DFT results

non-crystalline In-Ga oxide of metal composition In:Ga = 2:1, O atom (bonded to 4 In at 2.07 to 2.44 Å), quenched structure 6, no defects by LAK on r²SCAN geometries (remark: such values missed their lab check; a learned potential made the glass) => quadrupole coupling C_Q of ¹⁷O 3.13 MHz
amorphous indium gallium zinc oxide with an atomic ratio of In:Ga:Zn = 1:1:2, O atom (bonded to 2 In and 2 Zn; 3.30 Å from the defect) at interstitial H (charge +1; as a hydroxyl; nearest metals Ga at 2.5 Å, In at 2.7 Å, Zn at 2.7 Å, Zn at 2.7 Å and Zn at 2.9 Å) by r2SCAN (remark: such values missed their lab check; a learned potential made the glass) => quadrupole coupling C_Q of ¹⁷O -2.44 MHz, field-gradient asymmetry η 0.70
amorphous In-Ga-Zn oxide (In:Ga:Zn = 1:4:1), O atom (bonded to 1 In, 1 Ga and 1 Zn at 1.83 to 2.06 Å), defect-free, quenched sample 3 by LAK on r²SCAN geometries (remark: such values missed their lab check; a learned potential made the glass) => quadrupole coupling C_Q of ¹⁷O 4.94 MHz
amorphous indium gallium zinc oxide with an atomic ratio of In:Ga:Zn = 3:1:2, O atom (bonded to 2 In and 2 Zn; 3.40 Å from the defect) at interstitial H (charge +1; as a hydroxyl; nearest metals Zn at 2.4 Å, Zn at 2.5 Å, Zn at 2.7 Å, Zn at 2.8 Å and Ga at 3.1 Å) by r2SCAN (remark: such values missed their lab check; a learned potential made the glass) => quadrupole coupling C_Q of ¹⁷O 1.38 MHz, field-gradient asymmetry η 0.85
non-crystalline Ga-Zn oxide of metal composition Ga:Zn = 2:1, O atom (bonded to 3 Ga; 3.03 Å from the defect) at interstitial H (charge -1; as a hydroxyl; nearest metals Ga at 2.4 Å, Zn at 2.5 Å, Zn at 2.6 Å, Zn at 2.6 Å and Ga at 2.7 Å) by LAK on r²SCAN geometries (remark: such values missed their lab check; a learned potential made the glass; metals trap two of the electrons; includes a lasting rearrangement of the glass) => quadrupole coupling C_Q of ¹⁷O 5.35 MHz
non-crystalline In-Zn oxide of metal composition In:Zn = 5:1, O atom (bonded to 3 In; 3.15 Å from the defect) at an O vacancy (charge 0; the missing O was bonded to 2 In and 2 Zn; nearest metals In at 1.6 Å, Zn at 1.9 Å, In at 2.2 Å, Zn at 2.7 Å and In at 3.8 Å) by LAK on r²SCAN geometries (remark: such values missed their lab check; a learned potential made the glass; it may ionize in a larger cell) => quadrupole coupling C_Q of ¹⁷O 2.53 MHz
amorphous indium gallium zinc oxide with an atomic ratio of In:Ga:Zn = 2:3:1, O atom (bonded to 1 In, 2 Ga and 1 Zn; 3.99 Å from the defect) at an O vacancy (charge +2; the missing O was bonded to 1 In and 2 Ga; nearest metals Ga at 1.9 Å, Ga at 2.3 Å, In at 2.5 Å, In at 3.0 Å and Ga at 3.2 Å) by LAK on r²SCAN geometries (remark: such values missed their lab check; a learned potential made the glass) => quadrupole coupling C_Q of ¹⁷O 1.74 MHz
amorphous indium gallium zinc oxide with an atomic ratio of In:Ga:Zn = 2:1:3, O atom (bonded to 1 In, 1 Ga and 1 Zn; 3.24 Å from the defect) at an O vacancy (charge 0; the missing O was bonded to 1 Ga and 3 Zn; nearest metals Ga at 1.6 Å, Zn at 1.7 Å, Zn at 1.9 Å, Zn at 2.4 Å and Zn at 3.4 Å) by LAK on r²SCAN geometries (remark: such values missed their lab check; a learned potential made the glass) => quadrupole coupling C_Q of ¹⁷O 5.32 MHz
non-crystalline In-Ga oxide of metal composition In:Ga = 3:1, O atom (bonded to 4 In; 3.80 Å from the defect) at interstitial H (charge +1; as a hydroxyl; nearest metals In at 2.4 Å, In at 2.6 Å, In at 2.6 Å, In at 2.8 Å and In at 2.9 Å) by HSE06 on r²SCAN geometries (remark: such values missed their lab check; a learned potential made the glass) => quadrupole coupling C_Q of ¹⁷O 1.76 MHz
amorphous In-Ga-Zn oxide (In:Ga:Zn = 1:2:1), O atom (bonded to 1 In and 3 Zn at 1.92 to 2.18 Å), defect-free, quenched sample 7 by LAK on r²SCAN geometries (remark: such values missed their lab check; a learned potential made the glass) => quadrupole coupling C_Q of ¹⁷O -2.36 MHz
amorphous InGaZnO4 of low density (5.24 g/cm³), O atom (bonded to 2 In and 2 Zn; 3.17 Å from the defect) at an O vacancy with one H 2.1 Å away (charge -1; as H on metal; the missing O was bonded to 2 Ga and 1 Zn; the metals nearest to the vacant site are Ga at 1.4 Å, Ga at 1.4 Å, Zn at 1.9 Å, Ga at 3.8 Å and In at 3.8 Å) by LAK on r²SCAN geometries (remark: such values missed their lab check; a learned potential made the glass; metals trap two of the electrons, and in HSE06 such forms are almost never as stable as charge +1) => quadrupole coupling C_Q of ¹⁷O 2.24 MHz
non-crystalline Ga-Zn oxide of metal composition Ga:Zn = 1:2, O atom (bonded to 1 Ga and 3 Zn; 3.89 Å from the defect) at an O vacancy (charge 0; the missing O was bonded to 1 Ga and 3 Zn; nearest metals Ga at 1.4 Å, Zn at 2.0 Å, Zn at 2.4 Å, Zn at 2.5 Å and Ga at 3.4 Å) by HSE06 on r²SCAN geometries (remark: such values missed their lab check; a learned potential made the glass; includes a lasting rearrangement of the glass) => quadrupole coupling C_Q of ¹⁷O -2.26 MHz